First-principles data

Within RPBE, Ni4O3 [P2/m] (remark: on (110)) is found to have a potential of zero charge in RPBE of -0.90 V and a double layer's capacitance in RPBE of 13.8 μF/cm².
Within RPBE, rhombohedral In₃Te₂ [R3̄m, No. 166] (remark: on (0001)) is found to have a potential of zero charge in RPBE of 0.22 V and a double layer's capacitance in RPBE of 13.2 μF/cm².
Within RPBE, trigonal TlAs [P3̄m1, No. 164] (remark: on (0001)) is found to have a potential of zero charge in RPBE of -0.58 V and a double layer's capacitance in RPBE of 10.4 μF/cm².
CsNi20N4 [P4/mmm] was studied in RPBE (remark: on (001)), where its potential of zero charge in RPBE equals -2.00 V and its double layer's capacitance in RPBE equals 9.0 μF/cm².
orthorhombic Pd₂Ag₃ [Immm, No. 71] was studied in RPBE (remark: on (001)), where its potential of zero charge in RPBE equals -0.58 V and its double layer's capacitance in RPBE equals 17.7 μF/cm².
Within RPBE, rhombohedral Zn₂ScTe₄ [R3̄m, No. 166] (remark: on (0001)) is found to have a potential of zero charge in RPBE of 1.08 V and a double layer's capacitance in RPBE of 13.5 μF/cm².
Within RPBE, Pd2S [P-3m1] (face: (0 0 1)) (remark: on (0001)) is found to have a potential of zero charge in RPBE of 0.47 V and a double layer's capacitance in RPBE of 13.1 μF/cm².
Within RPBE, tetragonal Sn₂O₂Br [I4/mmm, No. 139] (face: (0 0 1)) (remark: on (001)) is found to have a potential of zero charge in RPBE of 0.32 V and a double layer's capacitance in RPBE of 14.1 μF/cm².